Simulation summary

B4Cr3Mo [Pm] by PET-OMat-S (machine-learned potential) → heat of formation -0.49 eV/atom